First-principles data

compound	space group	system	functional	result
Hf5Al2C3	R-3m	-2.4% uniaxial strain along [11-20]	PET-OMAD-S (machine-learned potential)	E_strain 7.140 meV/atom; uniaxial stress (+ tensile, − compressive) -6.178 GPa
Sc₅Si₈Zr₃	C2, #5	-	SevenNet-0 (machine-learned potential)	bulk modulus B 112 GPa